First-principles data

YAgAl (P-62m) by BLYP (remark: doubtful: it includes the strain energy of another functional's geometry) -> ΔE$_f$ -0.5 eV atom⁻¹
Cd2LaPt (Cmcm) by PBEsol -> minimum optical phonon frequency ω$_{min}$ at the Γ point (imaginary modes negative) 59.59 cm^-1
AlPtSr$_2$ (R3m, no. 160), +2.4% biaxial strain in the (0001) plane, other dimensions held by HSE06 -> density of states within about 0.2 eV of the Fermi energy 0.694 states/eV per atom, Fermi velocity averaged over the Fermi surface 5.294 10⁵ m/s, ΔE vs. the undeformed cell 11.44 meV per atom, average in-plane stress (tensile positive) 1.957 GPa
Sn$_2$Cu$_2$Rb$_3$Cs (Pm, no. 6) by PBEsol -> minimum first-shell coordination distance d$_{min}$ of Sn 2.483 angstrom, first-shell Sn bond distance (max.) 2.497 angstrom
Cd3Zn3S2Te4 (Pm) by r2SCAN+D4 (remark: doubtful: it includes the strain energy of another functional's geometry) -> ΔE$_f$ -0.6 eV atom⁻¹
Cd3Hg4SSe6 (Cm) by PBEsol -> cell volume per atom 28 Å3/atom
Pb$_2$HfBaO$_6$ (P4mm, no. 99) by SOGGA11-X -> calculated minimum direct energy gap 4.545 eV
AgCu$_2$La$_8$ (C2/m, no. 12), -2.4% biaxial strain in the (010) plane, other dimensions held by r2SCAN -> average distance from each atom to its closest neighbor 2.934 angstrom, minimum first-shell coordination distance d$_{min}$ of La 2.808 angstrom, first-shell La bond distance (max.) 3.778 angstrom